Calculated properties

## SrCu3Rh4O12 (Im-3)
DFT (r2SCAN) results
saturation magnetization: 0.057 T
P(E_F): -90 %